With PET-OMat-S (machine-learned potential), we obtain for orthorhombic W5V7 (space group No. 65) a ΔEf of -0.05 eV atom⁻¹.

With Stillinger-Weber (force field), we obtain for Cd4HgS4Te (space group Imm2) a bulk modulus K of 58 GPa.

Calculations on monoclinic As2InSe4Cl (space group No. 12) with DFT (PBEsol) yield a bulk modulus K of 35 GPa.

Calculations on monoclinic PtTi3S4Te4 (space group No. 10) with r2SCAN+rVV10 yield a V/N of 24.1 A^3/atom.

With HSE12s, we obtain for tetragonal Pu3Ge (space group No. 99) a calculated band gap of 0.00 eV.

With r2SCAN meta-GGA, we obtain for trigonal KCsGe2P2 (space group No. 156) a density of 3.885 g/cm^3, a mean nearest-neighbour (NN) spacing of 2.760 angstrom, an a-axis length of 3.804 angstrom, a c-axis length of 12.94 angstrom and an average distance from the P site to its 3 nearest neighbors of 2.463 angstrom.

With BEEF-vdW, we obtain for monoclinic BiGa2Ag3Se6 (space group No. 12) (fixed Ag3InGa2Se6 cell) a near-Fermi-level density of states (DOS, window half-width ≈ 0.4 eV) of 0.165 states/eV per atom.

With r2SCAN+rVV10, we obtain for La2BiAs (space group P4/mmm) (at 2 GPa) a near-Fermi-level density of states (DOS, window half-width ≈ 0.2 eV) of 0.071 states/eV per atom.

With HSE06+D3(BJ), we obtain for Ge3H10Cl2N2O4 (space group P-1) a ΔEf of -0.06 eV atom⁻¹.

With evGW0@r2SCAN, we obtain for monoclinic GaAlHgSe2Te2 (space group No. 5) a calculated band gap of 2.14 eV.

With PBEsol+SOC, we obtain for triclinic RuLaSr2O6 (space group No. 2) a net magnetization of 0.30 μ_B/atom.

With PET-OMat-S+D3(BJ) (machine-learned potential), we obtain for monoclinic MnCa2SbO6 (space group No. 12) (remark: not the ground state; without LO-TO splitting) a highest Γ-point phonon frequency of 729 cm^-1.